| Formula | Space group | Case | Functional | Remark | Result |
|---|---|---|---|---|---|
| reaction Ir(EtCp)(cod)* → Ir(cyclo[C(CHCH3)CHCHCHCH])(cod)* + H* on Ir(211) precovered with 7.7 CO per nm² | - | 1.82 nm² cell, cod: 1,5-cyclooctadiene | harmonic transition-state theory on optB88-vdW//rev-vdW-DF2 | the same calculation in rev-vdW-DF2 missed its lab check on clean surfaces' barriers; any barrier to entering the layer is left out; may be too fast, as any rise to the separated fragments isn't counted | base-10 logarithm of the reaction probability per incident gas molecule at 300 °C, if not blocked by the layer 0.0 |
| reaction CoCp2* → Co(Cp)* + (Cp)* on Co/Si-terminated CoSi(100) precovered with 6.4 Cl per nm² | - | periodic surface cell of 1.56 square nanometres | rev-vdW-DF2 | this method missed its lab check on clean surfaces' barriers; includes a transfer of charge that depends on the cell, and is probably overstated; DFT didn't follow the whole path | reaction barrier measured from the adsorbed reactant 2.37 eV |
| alpha-Al2O3 | R-3c | C on O's site next to Cl on O's site, charge 0, spin 1/2, about C1 symmetry, nucleus: O with 4 Al at 1.86 to 1.96 Å, 2.69 Å from the atom with the most spin | HSE06 | - | principal component of A(¹⁷O) with the smallest absolute value -26.5 MHz; ¹⁷O A-tensor eigenvalue of intermediate magnitude -26.5 MHz; principal component of A(¹⁷O) with the largest absolute value -43.5 MHz; core-polarization contribution to the ¹⁷O isotropic hyperfine coupling constant 4.02 MHz |
| bare TiN(100) | - | C atom (in C12H29N3Ta; bonded to 3 H and C; one of 7 alike) of the adsorbed product of the step Ta(NtBu)(NEt2)3 → Ta(NtBu)(NEt2)2* + NEt2*, coverage 0.86 per nm² | r²SCAN+rVV10 | the product may have lower forms | minimum C–H bond length 1.09 Å; maximum bond distance r$_{max}$(C–H) 1.10 Å; C-C bond distance 1.53 Å; height above the topmost non-hydrogen atom of the adsorbate-free surface 2.7 Å |
| Ge(100)-(2×1), with one H on each dimer atom | - | Si atom (in Cl3Si; bonded to 3 Cl, and to Ge of the surface) of the adsorbed product of the step Ge-H* + SiCl4 → Ge-SiCl3* + HCl, coverage 0.78 per nm² | PBEsol ΔSCF on r²SCAN+rVV10 geometries | its lab check passed, but had no case like this; the product may have lower forms | E$_{B}$(Si 2p3/2) (adsorbate-free surface E$_{vac}$ = 0, calibrated to one experimental line) 106.79 eV |
| free-standing ZrO$_{2}$ slab (parent phase: tetragonal P42/nmc, orientation: (101), cation layers: 6) | - | (hkl) referred to 3.6 × 3.6 × 5.2 Å, 2 H$_{2}$O taken up on each face, 2 Y-for-Zr substitution and 1 O vacancy per 45 Å² cell, dopants in the middle layers | r²SCAN on r²SCAN+rVV10 geometries | not checked against measurements; sensitive to the arrangement of H | absolute change in vacuum-level offset upon doping 0.38 eV |
| [WO$_{2}$(C$_{2}$H$_{3}$O$_{2}$)$_{2}$(OH)(H$_{2}$O)]⁻ in aqueous solution | - | distorted octahedral, singlet, ligand bound by 2 carboxyl O; ligand, in any protonation state: acetate | B3LYP-D4/C-PCM with no outer waters | - | length of the O–H bond to the most positive H atom 0.971 Å; ZPVE 381.2 kJ mol⁻¹; CN(W) 6 |
| a bilayer of HfSSe (S-Hf-Se from the bottom) on ZrS2 sliding from AbC AcB to AbC BaC stacking | - | sites lettered from the bottom, anions in capitals, strained to a common lattice | LDA | not checked against measurements; the LDA lacks long-range dispersion | areal interlayer binding energy of the AbC AcB stacked bilayer 10.64 meV Å⁻² |
| SiF$_{3}$-Si(SiH$_{3}$)(GeH$_{3}$)$_{2}$/H2O etch reaction (SiGe cluster model, Si-Si bond breaking, aqueous) | - | pure water, 3 explicit water molecules added, via the associative pathway | ωB97M-V/C-PCM//B3LYP-D4 | this method missed its lab check | Gibbs free energy barrier at 25 °C (largest rise from the reactants or any preceding minimum) 86.2 kJ mol⁻¹; log10(k$_{Eyring}$/s⁻¹) per bond at 25 °C in pure water -2.3 |
| reaction NiCl2* → NiCl* + Cl* on Ni-terminated δ-Ni2Si(100) (axes b < a < c) precovered with 5.7 Cl per nm² | - | periodic surface cell of 1.05 square nanometres | r²SCAN+rVV10//rev-vdW-DF2 | the same calculation in rev-vdW-DF2 missed its lab check on clean surfaces' barriers; an adsorbed state may be short-lived; the saddle has no imaginary mode on a rigid slab | activation barrier for the back reaction starting from separately adsorbed products 0.87 eV |
| antiferrodistortive TiSrO$_{3}$ | - | magnesium–hydrogen complex (Mg$_{\mathrm{Ti}}$–H$_{\mathrm{i}}$), charge 0, spin 1/2, about C1 symmetry, nucleus: Ti with 6 O at 1.85 to 2.08 Å, 2.02 Å from the atom with the most spin | DD-PBE0 on HSE06 geometries | this charge is never the stable one; some of the distortion may be the host's own | ⁴⁷Ti isotropic hyperfine coupling constant 3.41 MHz; A$_{dip}$(⁴⁷Ti) (A∥ = A$_{iso}$ + 2A_dip) -0.24 MHz; nuclear quadrupole coupling constant C$_{Q}$ of ⁴⁷Ti 13.6 MHz; integrated spin magnetization in the atom's Voronoi volume -0.030 electrons |
| amorphous ZrSiO$_{4}$ network | - | reaction Si-O + NH3 → Si-NH2 + H-O of one molecule with one Si-O bond, one typical bond, r(Si–O) = 1.64 Å, CN(attacked Si) = 4 O, CN(leaving O) = 1 Si + 2 Zr, θ at O = 113°, 132° relative to the bond | r²SCAN+rVV10 | barely checked against measurements; a learned potential made the glass; other bonds change too; probably about 0.2 eV too low, to judge by coupled cluster on molecules; the search is unsure in glasses with a metal | reaction barrier measured from the free molecule and the empty glass 1.99 eV |
| 5-atom magnesium cluster on the (111) surface of silver | - | unreacted adsorbed state | GGA-PBEsol | the same calculation in r2SCAN+rVV10 missed its lab check | ΔE(upright or heaped − flat-lying) 0.44 eV |
| SiH$_{2}$I$_{2}$* → SiHI$_{2}$* + H* elementary reaction on Si-terminated IrSi ((011) facet, axes b < a < c) with an I precoverage of 8.3 per nm² | - | periodic surface cell of 1.57 square nanometres | optB88-vdW//rev-vdW-DF2 | not checked against measurements; the layer rearranges into a higher form than its reference, and a lower one may exist; an adsorbed state may be short-lived | reaction energy relative to isolated adsorbed species, without coadsorbate interactions 1.02 eV |
| reaction Ni(EtCp)2(g) + 28 O3(g) → Ni(s) + 14 CO2(g) + 9 H2(g) + 28 O2(g) | - | - | rev-vdW-DF2 | this method missed its lab check, putting depositions too far uphill | reaction energy without zero-point or thermal corrections -92.02 eV; Gibbs free energy of reaction at 200 °C and 1 bar partial pressure of each gas -107.20 eV; Gibbs free energy of reaction at 300 °C and 1 bar partial pressure of each gas -110.14 eV; Gibbs free energy of reaction at 400 °C and 1 bar partial pressure of each gas -113.04 eV |
| Ti(CH$_{3}$)Cl$_{3}$* → TiCl$_{3}$* + CH$_{3}$* step on Si-terminated C54 TiSi$_{2}$(111) at an Cl pre-coverage of 10.3 nm⁻² | - | periodic surface cell of 1.36 square nanometres | optB88-vdW//rev-vdW-DF2 | the same calculation in rev-vdW-DF2 missed its lab check on clean surfaces' barriers; the surface itself rearranges; the layer rearranges into a lower form than its reference; it may split as it lands; the layer has a lower arrangement that the search missed; counts from the reactant's rearranged layer; may include a further rebuilding of the surface | reaction barrier measured from the adsorbed reactant 1.11 eV |
| 2H-WSe2 (P63/mmc) with Re on 3.12% of the W sites (5.0×10²⁰ cm⁻³) | - | bulk layered crystal, periodic array of neutral dopants, at the undoped r2SCAN+rVV10 lattice, site symmetry mm2, no spin-orbit coupling | LAK on r²SCAN+rVV10 geometries | not checked against measurements; another form is close in energy, and other methods may prefer it | supercell magnetic moment per dopant atom 1 μB; spin magnetic moment at the Re site 0.57 μB; magnetic moment on the atoms neighboring Re 0.06 μB |
| hydroxylated (0001) surface of hexagonal La$_{2}$O$_{3}$ with 10.0 OH groups per nm² | - | surface O atom (bonded to H and 2 La, and to Ta of the adsorbate; 0.1 Å above the adsorbate-free surface's top heavy atom) beside the adsorbed product of the step O-Ta(NtBu)(NEt2)2* + H2O → O-Ta(NtBu)(NEt2)(OH)* + HNEt2 (earlier: Ta(NtBu)(NEt2)3 binds at O-H and loses NEt2 as HNEt2), at a coverage of 0.83/nm² | PBEsol ΔSCF on r²SCAN+rVV10 geometries | its lab check passed, but had no case like this; one of several forms of this termination; the surface is metastable, as it has a lower form; the product may have lower forms; a little less sure, as it converged slowly | E$_{B}$(O 1s) (adsorbate-free surface E$_{vac}$ = 0, calibrated to one experimental line) 534.75 eV |
| H_i in amorphous SnO$_{2}$ | - | charge state -1, H bonded to two Sn atoms (1.83 and 1.84 Å), closest O 2.41 Å away from H | r²SCAN | a learned potential made the glass; this method's wavenumbers just missed their lab check | maximum harmonic vibrational wavenumber of H 1699 cm-1; net Bader charge of H -0.40 e |
| AlN | - | beryllium–carbon complex (BeAl–CN), charge +1, spin 1/2, about Cs symmetry, nucleus: Al with 3 N at 1.85 to 1.91 Å and 1 C at 2.23 Å, 2.23 Å from the atom with the most spin, mean of 2 alike | HSE06 | this charge is never the stable one; the isotropic part lacks core polarization | smallest-magnitude principal component of A(²⁷Al) 44.9 MHz; aluminum-27 A-tensor principal value ranked second by magnitude 45.6 MHz; largest-magnitude principal component of A(²⁷Al) 76.1 MHz |
| aqueous oxidation of the Si-P bond of SiH2(OH)-PH2 (a cluster model of phosphorus-doped silicon) by H2O2 with HCl | - | 3 additional explicit water molecules, 1 M preassociated etchant, stepwise oxidation | r²SCAN-D4/SMD//B3LYP-D4 | this method missed its lab check | Gibbs free energy barrier at 25 °C (largest rise from the reactants or any preceding minimum) 56.6 kJ mol⁻¹; log10 k (Eyring, per bond, k in s⁻¹, 25 °C, 1 M preassociated etchant) 2.9 |
| 4H-SiC | - | silicon–oxygen complex (Si$_{\mathrm{C}}$–O$_{\mathrm{i}}$), 4H polytype, charge -1, spin 1/2, on the hexagonal site of C, about Cs symmetry, nucleus: Si with 3 C at 1.86 to 1.89 Å and 1 Si at 2.22 Å, 2.22 Å from the atom with the most spin | r²SCAN on HSE06 geometries | this charge is never the stable one | integrated spin magnetization in the atom's Voronoi volume 0.177 electrons |
| V_S–Cl complex near the a-HfO$_{2}$/1L-WS$_{2}$ interface | - | defect depth 1.5 Å from interface 1, host monolayer WS$_{2}$ | HSE06+D3(BJ) | one site in one model; includes a wider rearrangement of the stack; its depth differs with its charge; not checked against measurements | chlorine binding energy (positive when bound, relative to the free atom) for a charge-conserving reaction at q = -1 3.51 eV; chlorine binding energy (positive when bound, relative to the free atom) for a charge-conserving reaction at q = -2 4.14 eV; ΔE$_{b}$ (positive if bound) vs. a free Cl atom, E$_{F}$ = E$_{c}$ of monolayer WS$_{2}$ 4.06 eV |
| adatom–rest-atom Si(111)(2×2) dosed from the pristine state to 5.9 adsorbed HF per nm² | - | removal of one surface atom as SiF2(g), in-plane supercell area: 1.53 nm2 | rev-vdW-DF2//r²SCAN+rVV10 | not checked against measurements; a rebuilt layer, which a real surface needn't reach; an upper bound | E$_{removal}$ (easiest site found, any ligands from the surface) 1.97 eV |